* near-interface Ga dangling bond (three N neighbours) with an extra Br, SiO₂ on polar-face GaN, 0.7 Å deep in GaN, interface 1, Ga-face (0001) GaN/SiO₂: DFT (r2SCAN) (remark: one site in one model; the site was built around H, so may be tight; a lower structure may be missing; the passivant doesn't stay bonded at the defect; the defect moves or rebonds away from this site; not checked against measurements) ΔE(passivation) with Br₂ molecules as the source or sink of atoms, for εF at midgap in GaN (negative values exothermic) -0.92 eV, defect passivation reaction energy from HBr evolving 1/2 H₂, exothermic negative, EF at midgap of GaN -0.39 eV